DFT results

The band of the bend of CH bonded to two C and Ru (the 6th highest in wavenumber of 7 such; one mode per cell) at the reacting site after the step Ru(chd)(CO)3 → Ru(chd)(CO)2* + CO (chd = 1,3-cyclohexadiene) on hydroxylated α-Al2O3(0001) surface with 15.3 bridging OH groups per nm² (1.4 nm² surface cell) was studied in rev-vdW-DF2 (remark: not checked against measurements; the product may have lower forms), where its infrared intensity I⊥ (per cell, field perpendicular to the surface plane) equals 1.0 km/mol.
The band of the bend of OH bonded to Si (mixed with the Si-O stretch of OH bonded to Si; motion of the slab's own bonds; the lower in wavenumber of 2 such; one mode per cell) at the reacting site before the step O-SiMe3* + AlCl3 → O-AlCl2* + SiMe3Cl (earlier: SiMe3(NMe2) binds at O-H and loses NMe2 as HNMe2) on SiO2(101) (α-cristobalite, 4.9 single silanols/nm²) (1.6 nm² surface cell) was studied in r2SCAN+rVV10 (remark: not checked against measurements), where its infrared intensity I⊥ (per cell, field perpendicular to the surface plane) equals 0.7 km/mol.
Within r2SCAN+rVV10, the band of the Hf-Cl stretch of Cl bonded to Hf (mixed with the motion of the slab's own bonds; one mode per cell) at the reacting site before the step O-HfCl3* + H2O → O-HfCl2(OH)* + HCl (earlier: HfCl4 binds at O-H and loses Cl as HCl) on amorphous InGaZnO4 surface model (OH coverage = 6.9 nm⁻²) (1.2 nm² surface cell) (remark: not checked against measurements; one small patch, and a learned potential made the glass; other bonds also changed, which the equation doesn't show; less sure, as it couples to atoms that were held) is found to have an infrared intensity I⊥ (per cell, field perpendicular to the surface plane) of 15 km/mol.
Within r2SCAN+rVV10, the band of the rock of CH3 bonded to Mo and Si (the 2nd highest in wavenumber of 3 such; 2 modes per cell) at the reacting site after the step SiMe3(NMe2) → SiMe3* + NMe2* on bare Mo(110) (1.1 nm² cell) (remark: not checked against measurements; the product may have lower forms) is found to have an infrared intensity I⊥ (per cell, field perpendicular to the surface plane) of 0.3 km/mol.
The band of the C-C stretch of CH3 bonded to C (mixed with the N-C stretch of CH3 bonded to N; one mode per cell) at the reacting site after the step N-Hf(NH2)(NEtMe)2* + NH3 → N-Hf(NH2)2(NEtMe)* + HNEtMe (earlier: Hf(NEtMe)4 binds at N-H and loses NEtMe as HNEtMe, then NH3 replaces the grafted group's NEtMe with NH2, releasing HNEtMe) on β-Si3N4(0001) with 6.0 NH2 and 6.0 NH per nm² (1.5 nm² cell) was studied in PBEsol (remark: not checked against measurements; the product may have lower forms), where its infrared intensity I⊥ (per cell, field perpendicular to the surface plane) equals 6.7 km/mol.
The band of the Si-Cl stretch of Cl bonded to Si (one mode per cell) at the reacting site after the step SiH3Cl(g) → SiH2Cl* + H* (at the two atoms of one dimer (bare Si and bare Si)) on clean Si(001)-2×1 (2.4 nm² cell) was studied in r2SCAN+rVV10 (remark: not checked against measurements; the product may have lower forms), where its infrared intensity I⊥ (per cell, field perpendicular to the surface plane) equals 5.9 km/mol.
The band of the Ir-H stretch of IrH bonded to 9 Ir (one mode per cell) at the reacting site before the step Br* + H* → HBr (earlier: HBr dissociates at a bond to H) on pristine Ir(111) slab (1.0 nm² surface cell) was studied in r2SCAN+rVV10 (remark: not checked against measurements), where its infrared intensity I⊥ (per cell, field perpendicular to the surface plane) equals 1.0 km/mol.
Within PBEsol, the band of the symmetric Ru-N stretch of N bonded to two C and two Ru (mixed with the motion of the slab's own bonds; one mode per cell) at the reacting site before the step NMe2* → NMe* + CH3* (earlier: NMe2 is adsorbed alone) on bare Ru(0001) (1.0 nm² cell) (remark: not checked against measurements) is found to have an infrared intensity I⊥ (per cell, field perpendicular to the surface plane) of 1.3 km/mol.